Within r2SCAN+rVV10, Sn4SI6 (C2/m) is found to have an elastic stiffness C46 of 0.4 GPa.
Within r2SCAN meta-GGA, Ba2GaNbO6 (Fm-3m) is found to have an elastic stiffness C11 of 254 GPa, an elastic stiffness C12 of 127 GPa and an elastic stiffness C44 of 118 GPa.
CuCrHfS4 (Imma) was studied in r2SCAN meta-GGA, where its elastic stiffness C11 equals 153 GPa, its elastic stiffness C12 equals 53.0 GPa, its elastic stiffness C13 equals 72.0 GPa, its elastic stiffness C22 equals 166 GPa, its elastic stiffness C23 equals 64.8 GPa and its elastic stiffness C33 equals 132 GPa.
Y2InSbO7 (Imma) was studied in r2SCAN meta-GGA, where its elastic stiffness C44 equals 97.9 GPa, its elastic stiffness C55 equals 80.8 GPa and its elastic stiffness C66 equals 105 GPa.
Within r2SCAN meta-GGA, Zr2ON2 (P1) is found to have an elastic stiffness C24 of -0.4 GPa, an elastic stiffness C25 of -0.2 GPa, an elastic stiffness C26 of -8.0 GPa, an elastic stiffness C34 of -0.5 GPa, an elastic stiffness C35 of 0.0 GPa and an elastic stiffness C36 of 5.8 GPa.
La5AuIn4 (P4/mmm) was studied in r2SCAN meta-GGA, where its elastic stiffness C11 equals 69.0 GPa, its elastic stiffness C12 equals 34.9 GPa, its elastic stiffness C13 equals 49.8 GPa, its elastic stiffness C33 equals 69.5 GPa, its elastic stiffness C44 equals 32.6 GPa and its elastic stiffness C66 equals 35.3 GPa.
Sr2Zn3Ga4Al (P-4m2) was studied in r2SCAN meta-GGA, where its elastic stiffness C11 equals 116 GPa, its elastic stiffness C12 equals 10.1 GPa, its elastic stiffness C13 equals 46.6 GPa, its elastic stiffness C33 equals 105 GPa, its elastic stiffness C44 equals 46.6 GPa and its elastic stiffness C66 equals 36.8 GPa.
Within r2SCAN meta-GGA, Ba2Ni2In3 (C2/m) is found to have an elastic stiffness C44 of 36.6 GPa, an elastic stiffness C55 of 19.6 GPa, an elastic stiffness C66 of 18.0 GPa, an elastic stiffness C15 of -4.3 GPa, an elastic stiffness C25 of 1.9 GPa and an elastic stiffness C35 of 9.0 GPa.
PdTi3S6 (P-31c) was studied in r2SCAN meta-GGA, where its elastic stiffness C11 equals 157 GPa, its elastic stiffness C12 equals 39.7 GPa, its elastic stiffness C13 equals 36.3 GPa, its elastic stiffness C33 equals 104 GPa, its elastic stiffness C44 equals 20.9 GPa and its elastic stiffness C15 equals 6.0 GPa.
BaRh2(P2O7)2 (P-1) was studied in r2SCAN meta-GGA, where its elastic stiffness C24 equals -3.9 GPa, its elastic stiffness C25 equals 1.0 GPa, its elastic stiffness C26 equals -27.6 GPa, its elastic stiffness C34 equals 3.3 GPa, its elastic stiffness C35 equals 8.7 GPa and its elastic stiffness C36 equals -1.9 GPa.
Ba2MgAg2 (C2/m) was studied in r2SCAN meta-GGA, where its elastic stiffness C46 equals 0.1 GPa.
Within r2SCAN+rVV10, Ca5Sb2 (C2/c) is found to have an elastic stiffness C46 of 2.8 GPa.
Within r2SCAN+U, LaCu3Co4O12 (Im-3) is found to have an elastic stiffness C11 of 453 GPa, an elastic stiffness C12 of 133 GPa and an elastic stiffness C44 of 117 GPa.
Within r2SCAN meta-GGA, Cu3ZrSe4 (P-43m) is found to have an elastic stiffness C11 of 66.5 GPa, an elastic stiffness C12 of 15.7 GPa and an elastic stiffness C44 of 12.0 GPa.
Within r2SCAN meta-GGA, Li11Nb12O36 (P1) is found to have an elastic stiffness C44 of 62.0 GPa, an elastic stiffness C55 of 66.4 GPa, an elastic stiffness C66 of 62.0 GPa, an elastic stiffness C14 of -2.2 GPa, an elastic stiffness C15 of -5.8 GPa and an elastic stiffness C16 of -2.7 GPa.
Within r2SCAN+rVV10, C12H22Co5O14 (P-1) is found to have an elastic stiffness C45 of -2.2 GPa, an elastic stiffness C46 of 1.2 GPa and an elastic stiffness C56 of 2.5 GPa.
Within r2SCAN meta-GGA, Sc2ZrRu (Imm2) is found to have an elastic stiffness C44 of 53.8 GPa, an elastic stiffness C55 of 66.0 GPa and an elastic stiffness C66 of 44.6 GPa.
Within r2SCAN meta-GGA, V5FeSi2 (P-4m2) is found to have an elastic stiffness C11 of 367 GPa, an elastic stiffness C12 of 128 GPa, an elastic stiffness C13 of 84.7 GPa, an elastic stiffness C33 of 420 GPa, an elastic stiffness C44 of 117 GPa and an elastic stiffness C66 of 126 GPa.
Within r2SCAN meta-GGA, LaMg4Ga2 (P42/mnm) (remark: elastically unstable) is found to have an elastic stiffness C11 of 50.8 GPa, an elastic stiffness C12 of 60.6 GPa, an elastic stiffness C13 of 37.3 GPa, an elastic stiffness C33 of 93.6 GPa, an elastic stiffness C44 of 40.0 GPa and an elastic stiffness C66 of 30.5 GPa.
Mg2Pd4Ga3 (C2/m) was studied in r2SCAN meta-GGA, where its elastic stiffness C46 equals 16.6 GPa.
Within r2SCAN+U, Ba2Ni7F18 (P-1) is found to have an elastic stiffness C11 of 138 GPa, an elastic stiffness C12 of 63.2 GPa, an elastic stiffness C13 of 59.0 GPa, an elastic stiffness C22 of 141 GPa, an elastic stiffness C23 of 60.0 GPa and an elastic stiffness C33 of 120 GPa.
Sn2TeS3 (C2/m) was studied in r2SCAN+rVV10, where its elastic stiffness C11 equals 24.9 GPa, its elastic stiffness C12 equals 12.1 GPa, its elastic stiffness C13 equals 12.5 GPa, its elastic stiffness C22 equals 114 GPa, its elastic stiffness C23 equals 31.4 GPa and its elastic stiffness C33 equals 113 GPa.
BaSrCaAu2 (C2/m) was studied in r2SCAN meta-GGA, where its elastic stiffness C46 equals -0.4 GPa.
Within r2SCAN+rVV10, LiGa(NH2)4 (P21) is found to have an elastic stiffness C46 of -0.8 GPa.